Simulation summary

DD-r2SCAN gives a vacancy of La in rhombohedral LaAlO3 (space group R-3c) (net spin 5 μB at charge +2 and 4 μB at charge +1) a mass-weighted displacement ΔQ between the charge states (+2/+1) of 3.23 amu^½ Å and a largest displacement of an atom between the charge states (+2/+1) of 0.23 Å. HSE06 ΔSCF on r2SCAN+rVV10 geometries predicts that a Si atom (in C5H16NSi, which has no bond to the surface; bonded to 3 C and N) of reacted SiMe3(NMe2) (turned into C5H16NSi (with H from the slab, with no bond to the surface)) on GaN(0001) with H2O adsorbed on a quarter of the first-layer Ga atoms and OH on all the others (at a coverage of 0.95/nm²) (remark: its lab check passed, but had no case like this; the slab has an unscreened polarization field; the surface is metastable, as it has a lower form; the slab's own field lowers the top's lines by roughly 0.2 eV against the substrate's; other products may be lower) has a core-level Si 2p3/2 binding energy (from the vacuum level of the adsorbate-free surface, calibrated to one measured line) of 107.08 eV.